DFT results

[HISS] Si dangling bond (backed by three Si) with added H near the interface of nitrided SiO2 on Si(001), d_int = 1.4 Å (in Si, from interface #1) (remark: one site in one model; shallow levels aren't counted; a lower structure may be missing): charge state stable for all Fermi levels in the Si band gap = 0.00 e